| Compound | Case | Method | Remark | Result |
|---|---|---|---|---|
| wurtzite-structure AlN with 33.3% of its cation sites occupied by Sc | (0001) film at +2% biaxial strain, one quasi-random Al32Sc16N48 cell, lowest unconstrained path found for polarization reversal in 48 formula units | HSE06 on r2SCAN+rVV10 geometries | not checked against measurements | switching barrier 50.8 meV per formula unit |
| amorphous oxide with a metal composition of In:Ga:Zn = 1:4:1 | Ga atom (neighbours O at 1.81, 1.85, 1.86 and 1.92 Å; nearest metal Ga at 2.90 Å; 4.75 Å from the defect) at an O vacancy (charge +1; the missing O was bonded to 1 In, 2 Ga and 1 Zn; nearest metals In at 2.1 Å, Ga at 2.4 Å, Zn at 2.6 Å, Ga at 2.8 Å and Zn at 3.2 Å) | r²SCAN | a learned potential made the glass; this form is never the stable one in HSE06 | net s spin on the atom (in its PAW sphere) 0.005 electrons; net p spin on the atom (in its PAW sphere) 0.004 electrons; net d spin on the atom (in its PAW sphere) 0.000 electrons |